DFT results

[HSE06 on r2SCAN geometries] a-In-Zn-O (cation ratio In:Zn = 1:1), O atom (bonded to 1 In and 2 Zn; 3.27 Å from the defect) at an O vacancy holding one H (charge -1; as H on metal; the missing O was bonded to 1 In and 2 Zn; nearest metals Zn at 1.7 Å, Zn at 1.9 Å, In at 2.1 Å, Zn at 3.3 Å and Zn at 3.5 Å) (remark: such values missed their lab check; a learned potential made the glass; it may ionize in a larger cell; metals trap two of the electrons, and in HSE06 such forms are almost never as stable as charge +1): ¹⁷O quadrupolar coupling constant C_Q = 5.06 MHz
[r2SCAN meta-GGA] amorphous InGaZnO_x (In/Ga/Zn molar ratio 1/3/6), O atom (bonded to 1 Ga and 2 Zn; 3.47 Å from the defect) at an O vacancy holding one H (charge -1; as H on metal; the missing O was bonded to 1 Ga and 3 Zn; nearest metals Zn at 1.7 Å, Ga at 1.8 Å, Zn at 2.1 Å, Zn at 2.1 Å and Ga at 3.4 Å) (remark: such values missed their lab check; a learned potential made the glass; it may ionize in a larger cell; metals trap two of the electrons, and in HSE06 such forms are almost never as stable as charge +1): ¹⁷O quadrupolar coupling constant C_Q = 4.59 MHz, electric-field-gradient (EFG) asymmetry η = 0.49
[r2SCAN meta-GGA] a-Ga-Zn-O (cation ratio Ga:Zn = 2:1), O atom (bonded to 2 Ga and 1 Zn at 1.83 to 1.96 Å) (the lower in coupling of 2 such), pristine, quenched model 8 (remark: such values missed their lab check; a learned potential made the glass): ¹⁷O quadrupolar coupling constant C_Q = -4.78 MHz, electric-field-gradient (EFG) asymmetry η = 0.77
[r2SCAN meta-GGA] a-In-Zn-O (cation ratio In:Zn = 5:1), O atom (bonded to 4 In at 2.08 to 2.27 Å), pristine, quenched model 3 (remark: such values missed their lab check; a learned potential made the glass): ¹⁷O quadrupolar coupling constant C_Q = -2.52 MHz, electric-field-gradient (EFG) asymmetry η = 0.09
[HSE06 on r2SCAN geometries] a-In-Zn-O (cation ratio In:Zn = 2:1), O atom (bonded to 3 In and 1 Zn at 2.16 to 2.32 Å), pristine, quenched model 6 (remark: such values missed their lab check; a learned potential made the glass): ¹⁷O quadrupolar coupling constant C_Q = -3.07 MHz
[HSE06 on r2SCAN geometries] amorphous In-Ga oxide (In:Ga = 1:1), O atom (bonded to 1 In and 3 Ga at 1.93 to 2.25 Å), defect-free, quenched sample 6 (remark: such values missed their lab check; a learned potential made the glass): ¹⁷O quadrupolar coupling constant C_Q = -3.15 MHz
[HSE06 on r2SCAN geometries] amorphous InGaZnO_x (In/Ga/Zn molar ratio 2/3/1), O atom (bonded to 2 Ga and 1 Zn; 2.74 Å from the defect) at an O vacancy holding one H (charge -1; as H on metal; the missing O was bonded to 3 In; nearest metals In at 1.8 Å, In at 2.3 Å, In at 2.5 Å, Zn at 2.9 Å and Ga at 3.0 Å) (remark: such values missed their lab check; a learned potential made the glass; metals trap two of the electrons, and in HSE06 such forms are almost never as stable as charge +1): ¹⁷O quadrupolar coupling constant C_Q = 4.79 MHz
[r2SCAN meta-GGA] a-In-Zn-O (cation ratio In:Zn = 1:3), O atom (bonded to 2 In and 2 Zn; 2.91 Å from the defect) at interstitial H (charge -1; as a hydroxyl; nearest metals Zn at 2.5 Å, In at 2.5 Å, Zn at 2.6 Å, In at 2.7 Å and Zn at 2.7 Å) (remark: such values missed their lab check; a learned potential made the glass; it may ionize in a larger cell; metals trap two of the electrons, and in HSE06 such forms are almost never as stable as charge +1): ¹⁷O quadrupolar coupling constant C_Q = -2.37 MHz, electric-field-gradient (EFG) asymmetry η = 0.30
[r2SCAN meta-GGA] a-Ga-Zn-O (cation ratio Ga:Zn = 1:2), O atom (bonded to 1 Ga and 3 Zn at 1.85 to 2.12 Å), pristine, quenched model 6 (remark: such values missed their lab check; a learned potential made the glass): ¹⁷O quadrupolar coupling constant C_Q = 3.19 MHz, electric-field-gradient (EFG) asymmetry η = 0.66
[HSE06 on r2SCAN geometries] amorphous Ga-Zn oxide (Ga:Zn = 1:1), O atom (bonded to 1 Ga and 3 Zn; 3.50 Å from the defect) at an O vacancy (charge +2; the missing O was bonded to 2 Ga and 1 Zn; nearest metals Ga at 2.0 Å, Ga at 2.1 Å, Zn at 2.5 Å, Ga at 3.3 Å and Ga at 3.4 Å) (remark: such values missed their lab check; a learned potential made the glass): ¹⁷O quadrupolar coupling constant C_Q = 1.33 MHz
[HSE06 on r2SCAN geometries] amorphous InGaZnO_x (In/Ga/Zn molar ratio 2/1/3), O atom (bonded to 1 In, 1 Ga and 2 Zn at 1.98 to 2.18 Å), pristine, quenched model 6 (remark: such values missed their lab check; a learned potential made the glass): ¹⁷O quadrupolar coupling constant C_Q = 4.54 MHz
[r2SCAN meta-GGA] a-In-Ga-O (cation ratio In:Ga = 1:2), O atom (bonded to 1 In and 2 Ga at 1.86 to 2.13 Å), pristine, quenched model 3 (remark: such values missed their lab check; a learned potential made the glass): ¹⁷O quadrupolar coupling constant C_Q = 2.17 MHz, electric-field-gradient (EFG) asymmetry η = 0.84